First-principles data

We ran DSH on AlInPAs in R3m, rhombohedral (+0.5% biaxial strain in the (0001) plane) and found that its calculated minimum direct band gap is 2.081 eV.
When InCuMgTe₂S in Cm, monoclinic is calculated with r2SCAN, the mean Te–neighbor distance (4 nearest neighbors) is 2.710 Å and the mean S–neighbor distance (4 nearest neighbors) is 2.490 Å.
We ran Tersoff (force field) on gallium(III) nitride in R3m, rhombohedral (-0.8% biaxial strain in the (0001) plane) and found that its energy difference ΔE with respect to the unstrained lattice is 1.944 meV/atom and its avg. in-plane stress (+ = tension) is -3.453 GPa.
When Fr2Ga2Bi2O in C2/m is calculated with HSE06, the volume is 33.8 Å³ per atom.
When Cu₂BaAs₂ in P4/nmm, tetragonal (+1.2% shear strain between [001] and [100]) is calculated with PBEsol, the electronic density of states near the Fermi level (within about 0.2 eV) is 0.382 states/eV per atom, the energy difference ΔE with respect to the unstrained lattice is 0.550 meV/atom and the shear stress is 0.756 GPa.
When BeMgGe₂P₄ in I4̄, tetragonal (+2% biaxial strain in the (110) plane, other dimensions held) is calculated with PBEsol, the energy difference ΔE with respect to the unstrained lattice is 8.855 meV/atom and the avg. in-plane stress (+ = tension) is 3.487 GPa.
When wurtzite magnesium telluride in P6₃mc, hexagonal is calculated with r2SCAN, the transverse elastic wave velocity in the polycrystal is 1.897 km/s and the θ_D^el is 196.3 K.
When Ca2RhCuGa in Imm2 (at 1 GPa) is calculated with PET-OMat-S (machine-learned potential), the volume is 20.6 Å³ per atom.
We ran PET-OMat-S (machine-learned potential) on BiCoTe in Pmn2₁, orthorhombic and found that its E_f is -0.10 eV/atom.
When CdSnSTe in Pmm2 is calculated with PBEsol+D3(BJ), the calculated electronic band gap is 0.00 eV.
We ran PBEsol+SOC on Au₂YSi₂ in I4/mmm, tetragonal and found that its electronic density of states near the Fermi level (within about 0.2 eV) is 0.239 states/eV per atom.
When HgMgSiGeP₄ in I4̄, tetragonal is calculated with DSH, the calculated electronic band gap is 2.13 eV.